According to r²SCAN, a substitutional Se impurity at the P site (next to 4 Al) in Al2 Ga1 In1 P4 [P2221, #17] (site fraction 1/16) has a unit cell dimension a of 5.620 angstrom, a length of lattice vector b of 11.07 angstrom, a lattice parameter c of 5.607 angstrom, an average bond length at the dopant site (4 nearest neighbors) of 2.539 angstrom and a lattice volume change on a per-atom basis of 0.586 %.

According to PBEsol+DMFT, a substitutional Ni impurity at the Fe site in Al8 Fe4 Sc1 [I4/mmm, #139] (site fraction 1/8) has a largest long-lived d-shell local moment in the paramagnetic state of 1.070 Bohr magnetons and a largest instantaneous d-electron local moment of 1.908 Bohr magnetons.

According to HSE06, the neutral Sn vacancy (site 3 of 4) in Ge1 S1 Se1 Sn1 [Pm, #6] (cell size N_atoms = 32) has a theoretical gap between the highest occupied and lowest unoccupied levels of 0.000 eV.

At the MS0 level, the (100) surface of Al2 In3 P5 [C2, #5] (18.1-Å-thick slab) shows a VBM depth below vacuum of 4.84 eV.

According to MEAM (force field), Co1 Mn3 [P4/mmm, #123] has a single-crystal elastic constant C11 of 158.6 GPa, a single-crystal elastic constant C12 of 161.6 GPa, a single-crystal elastic constant C13 of 143.7 GPa, a single-crystal elastic constant C33 of 173.5 GPa and a single-crystal elastic constant C44 of 84.39 GPa.

At the HSE06 level, the (100) surface of Cd3 Se2 Te1 [Imm2, #44] (13.2-Å-thick slab) shows a CBM depth below vacuum of 4.10 eV.

At the PBEsol level, Na substituting for Nb in NbIr [P4/mmm] (1 in 16) shows a substitutional energy of 3.08 eV.

According to HSE06, a neutral Ti-on-In antisite in In1 Rh1 Ru1 Ti1 [F-43m, #216] (cell size N_atoms = 32) has a N(E) within ~0.4 eV of EF of 0.294 states/eV per atom.

According to DD-PBE0, a neutral Ti-on-Ge antisite (site 2 of 2) in Ge2 Hf1 O8 Ti1 [Cm, #8] (cell size N_atoms = 36) has a theoretical width of the largest electronic gap close to EF of 5.112 eV and a theoretical gap between the highest occupied and lowest unoccupied levels of 5.112 eV.

At the mBEEF level, a substitutional Ge impurity at the Al site in Al1 Pt6 Ta1 [P4/mmm, #123] (site fraction 1/4) shows a N(E) within ~0.4 eV of EF of 0.379 states/eV per atom.

According to r²SCAN, IrPt3Ge4 [Pm] has a N(E) within ~0.4 eV of EF of 0.253 states/eV per atom.

According to HSE06, the (10-11) surface of calcium hafnate [R-3, #148] (9.1-Å-thick slab) has a CBM depth below vacuum of 1.25 eV.

According to HISS, the (11-20) surface of Cu5 Ni1 Ru2 [P3m1, #156] (5.1-Å-thick slab) has a N(E) within ~0.2 eV of EF of 0.347 states/eV per atom.

At the HISS level, Br7 Mn2 Rb3 [I4/mmm, #139] (remark: not the ground state) shows a largest single-site spin moment (m_max) of 4.702 Bohr magnetons.

According to MACE-MPA-0 (machine-learned potential), Bi1 Br1 Cl1 O4 Sb1 Sr2 [Pm, #6] has a bulk modulus B of 35 GPa.

At the r²SCAN level, the neutral S vacancy (next to 3 Cd and 1 Mg) in Cd3 Hg1 Mg2 S6 [Cm, #8] (cell size N_atoms = 36) shows a theoretical width of the largest electronic gap close to EF of 1.873 eV and a theoretical gap between the highest occupied and lowest unoccupied levels of 1.873 eV.

At the PBEsol level, neutral H at an interstitial site in C3 Hf4 S1 [R-3m, #166] (cell size N_atoms = 32) shows a N(E) within ~0.4 eV of EF of 0.248 states/eV per atom.

According to PET-OMat-S (machine-learned potential), a substitutional Hf impurity at the Y site (site 3 of 3) in Ag1 Mg4 Y5 [P4/mmm, #123] (site fraction 1/20) has a substitutional energy of 1.10 eV.

At the MACE-MPA-0 (machine-learned potential) level, the (010) surface of Mg6SSe5 [C2/m] (11.5 Å film) shows a surface energy γ of 0.53 J/m².

At the r²SCAN level, a substitutional Ba impurity at the La site (next to 4 Fe and 10 Sn) in Fe2 La3 Sn7 [P2/m, #10] (site fraction 1/6) (remark: doubtful: it includes the strain energy of another functional's geometry) shows a substitutional energy of 0.53 eV.

At the r²SCAN level, a substitutional Ir impurity at the Co site in Al2 Co1 Cu1 Rh2 Ti2 [P-4m2, #115] (site fraction 1/4) shows a N(E) within ~0.4 eV of EF of 0.446 states/eV per atom, a spin polarisation of the electronic states near the Fermi level of 25.68 %, a net spin magnetic moment per cell of 5.188 Bohr magnetons and a largest single-site spin moment (m_max) of 1.627 Bohr magnetons.

At the PBEsol level, a substitutional Tl impurity at the In site in In2 Mn1 O8 Te1 [Cmmm, #65] (12.5% Tl doping) shows a net spin magnetic moment per cell of 12 Bohr magnetons and a largest single-site spin moment (m_max) of 2.503 Bohr magnetons.

At the r²SCAN level, a neutral Ti vacancy (site 1 of 3) in Ti5N2 [P-1] (28-atom cell) shows a N(E) within ~0.4 eV of EF of 0.752 states/eV per atom.

At the r²SCAN level, a substitutional As impurity at the Ge site (site 6 of 6) in C1 Ge6 Si6 Sn1 [Cm, #8] (site fraction 1/18) shows a substitutional energy of -0.19 eV.

At the r²SCAN level, YGe2NbO8 [I-4m2] shows a theoretical width of the largest electronic gap close to EF of 3.368 eV and a theoretical gap between the highest occupied and lowest unoccupied levels of 3.368 eV.

According to r2SCAN+D3(BJ), the neutral Ti vacancy (next to 3 C and 3 N) in C2 Hf1 N2 Ti3 [R-3m, #166] (cell size N_atoms = 32) has a N(E) within ~0.4 eV of EF of 0.256 states/eV per atom.

According to PET-OMAD-S (machine-learned potential), the neutral Sr vacancy in strontium digermanide [R-3m, #166] (supercell size: 24 atoms, chemical potential limit: Ge-rich) has a defect formation enthalpy ΔHf of 0.89 eV.

According to r²SCAN, the (110) surface of Au1 Ca2 Sr1 [P4mm, #99] (5.3-Å-thick slab) has an average nearest-neighbor distance of 3.185 angstrom, a geometric slab thickness excluding atomic radii of 2.903 angstrom and a smallest interatomic separation of 2.909 angstrom.

At the r²SCAN level, the (110) surface of Ag2 Al1 Sc2 [Cmmm, #65] (12.6-Å-thick slab) shows an average nearest-neighbor distance of 2.784 angstrom, a geometric slab thickness excluding atomic radii of 11.12 angstrom and a smallest interatomic separation of 2.668 angstrom.

According to HSE06, a substitutional P impurity at the Te site in Cu3 Ni1 Te4 [P-43m, #215] (site fraction 1/16) (remark: doubtful: the cells may differ in a second way, such as a distortion that only some of them made, so their differences needn't come from the stated change) has a substitutional energy of 0.08 eV.

According to SevenNet-l3i5 (machine-learned potential), Ag4 Ba3 Ca1 F4 Se2 Te2 [I4mm, #107] has a formation energy from the elements of -2.00 eV atom⁻¹.

At the r2SCAN+rVV10+SOC level, the (100) surface of Au1 Cu1 Ge2 La1 [I-4m2, #119] (6.4-Å-thick slab) shows a work function φ of 4.01 eV.